Computed values

Compound & Symmetry & System & Theory & Remark & Result \\
\hline
a single Ni adatom at a close-packed step of Ag(100) & - & - & transition-state theory on r²SCAN+rVV10 & this method missed its lab check on barriers; the adatom is metastable, as it's lower once it enters or rearranges the surface; functionals disagree on its spin; the prefactor is assumed, and may be tenfold off & rate per path of descending the step by exchange (25 °C) 1.7e+07 s⁻¹; rate per path of descending the step by exchange (100 °C) 2.1e+08 s⁻¹; rate per path of descending the step by exchange (250 °C) 3.5e+09 s⁻¹; rate per path of descending the step by exchange (400 °C) 1.7e+10 s⁻¹ \\
amorphous phase of SnO$_2$ & - & reaction Sn-O + HCl → Sn-Cl + H-O of one molecule with one Sn-O bond, lowest found in a search over such bonds & PBE0-D3(BJ) on r²SCAN+rVV10 geometries & the same calculation in r2SCAN+rVV10 missed its lab check on reaction energies; a learned potential made the glass; the search is unsure in glasses with a metal; the attacked bond doesn't fully break & reaction energy (from the free gas and the empty glass, negative if favourable) -0.72 eV \\
one Re atom on free-standing monolayer 1H-MoSe2 with a vacancy of one Mo and all its six Se neighbours & - & - & r²SCAN+rVV10 & this method missed its lab check; includes a lasting relaxation of the sheet; the empty opening is metastable; a lower state that displaces an atom of the sheet isn't counted & binding energy (at its deepest site, against the free atom, positive if bound) 7.46 eV; energy relative to bulk Re (at its deepest site) 0.49 eV; energy relative to an adatom on the pristine sheet (at its deepest site) -6.15 eV \\
monoclinic HfO2 & P21/c & Y on Hf's site next to a vacancy of O, in its lowest form at each charge & DD-r²SCAN & not checked against measurements & lowest principal value of the elastic dipole (positive if it expands the crystal) (charge +1, Fermi level at the valence band top) 4.4 eV; middle principal value of the elastic dipole (positive if it expands the crystal) (charge +1, Fermi level at the valence band top) 8.2 eV; highest principal value of the elastic dipole (positive if it expands the crystal) (charge +1, Fermi level at the valence band top) 8.6 eV \\
Cu(P(CH3)3)(acac) adsorbed on Al-terminated θ-CuAl2(001) precovered with 8.2 O per nm² & - & 1.83 nm² cell, acac: acetylacetonate & rev-vdW-DF2 & the surface itself rearranges; the layer rearranges into a lower form than its reference; it may split as it lands; the search may have missed a lower arrangement of the layer & shortest bond from adsorbate Cu to surface Al 2.38 Å; shortest bond from adsorbate Cu to surface Cu 2.63 Å; shortest bond from adsorbate O to surface Al 1.79 Å; shortest bond from adsorbate C to surface Al 2.06 Å; longest C-C bond length within the adsorbate 1.54 Å; longest Cu-O bond length within the adsorbate 2.15 Å \\
a bilayer of GaSe-type Ga2SSe (Se-Ga-Ga-S from the bottom) on ZrS2 sliding from AbC AbbA to AbC BccB stacking & - & sites lettered from the bottom, anions in capitals, strained to a common lattice & rev-vdW-DF2 & not checked against measurements; sensitive to the choice of valence shells & interlayer binding energy (in AbC AbbA stacking) 18.12 meV/Å²; sliding barrier (out of AbC AbbA stacking) 22.58 meV per unit cell; sliding barrier per area (out of AbC AbbA stacking) 1.929 meV/Å²; sliding barrier (out of AbC BccB stacking) 5.92 meV per unit cell; peak interlayer shear stress (out of AbC AbbA stacking) 393 MPa \\
H_i near the interface between amorphous Al$_2$O$_3$ and β-Ga$_2$O$_3$($\bar{2}$01) & - & 4.2 Å into the amorphous Al2O3 from interface 2, bonded to 1 O at charge +1, bonded to 2 Al at charge -1 & HSE & one site in one model; one charge is only metastable; its depth differs with its charge; this method missed its lab check & transition level above valence band of β-Ga2O3 (+1/-1) 4.94 eV; transition level below conduction band of β-Ga2O3 (+1/-1) -0.74 eV; transition level above valence band of amorphous Al2O3 (+1/-1) 4.22 eV; transition level below conduction band of amorphous Al2O3 (+1/-1) 1.22 eV \\
2H-MoS$_2$ (space group P63/mmc) doped with 2.3×10²¹ cm⁻³ fluorine occupying 6.25% of the sulfur sites & - & bulk layered crystal, periodic array of neutral dopants, at the undoped r2SCAN+rVV10 lattice, site symmetry m, no spin-orbit coupling & TASK on r²SCAN+rVV10 geometries & not checked against measurements; another form is close in energy, and other methods may prefer it & shift of the valence band edge on doping (aligned at the host's cores) -0.047 eV; spectral weight kept by the valence band edge 94 %; share of the valence band edge on F 0.6 %; spin splitting of the valence band edge (minority minus majority) 0.061 eV; shift of the conduction band edge on doping (aligned at the host's cores) -0.010 eV; spectral weight kept by the conduction band edge 82 % \\
H* release from Mo((CH$_3$)$_3$CN)2(N(CH$_3$)$_2$)2* to form Mo((CH$_3$)$_3$CN)2(CH$_3$NCH$_2$)(N(CH$_3$)$_2$)* on Mo(321) bearing a coadsorbed Al layer of 5.4 atoms per nm² & - & 1.67 nm² cell & r²SCAN+rVV10//rev-vdW-DF2 & the same calculation in rev-vdW-DF2 missed its lab check on clean surfaces' barriers & activation barrier from the adsorbed reactant 0.51 eV; energy of the transition state relative to the gas-phase reactant -2.91 eV \\
gaseous FeBr & - & name: iron monobromide & G0W0@ωB97X-D3(BJ)//ωB97X-D3(BJ) & not checked against measurements; a ground state's spin is unsure & binding energy of occupied level 1 (counted from the highest, with levels of like energy grouped) 8.0 eV; binding energy of occupied level 2 (counted from the highest, with levels of like energy grouped) 10.4 eV; binding energy of occupied level 3 (counted from the highest, with levels of like energy grouped) 10.5 eV; binding energy of occupied level 4 (counted from the highest, with levels of like energy grouped) 10.5 eV; binding energy of occupied level 5 (counted from the highest, with levels of like energy grouped) 11.8 eV; binding energy of occupied level 6 (counted from the highest, with levels of like energy grouped) 11.9 eV \\
dimerized Ge(100) (2×1) fully covered by OH/H pairs, one per dimer, with the OH groups in line along one side of the row & - & F atom (bonded to Ge of the surface; accepting an H bond from O) of reacted XeF2 (split into Xe (with no bond to the surface) and 2 × F (on Ge)), coverage 0.78 per nm² & PBEsol ΔSCF on r²SCAN+rVV10 geometries & not checked against measurements; other products may be lower & core-level F 1s binding-energy shift (relative to F bonded to Xe in gaseous XeF2) -2.51 eV \\
amorphous Al2O3 with 7.2 F per nm² & - & ligand transfer F* + SiCl3(CH3) → Cl* + SiFCl2(CH3), which hands Cl to a top Al atom (originally bonded to 2 O and 2 F), 1.11 nm² cell & rev-vdW-DF2//r²SCAN+rVV10 & not checked against measurements; one patch of a glass that a learned potential made; the surface is metastable, as it has a lower form & energy of the most strongly bound state found (relative to the separated reactants) -0.96 eV; reaction energy (from the most strongly bound state found to the separated products) 0.74 eV \\